DFT results

At the MACE-MPA-0 (machine-learned potential) level, ZrHfO4 in I41/a shows a volume of 12 A^3/atom.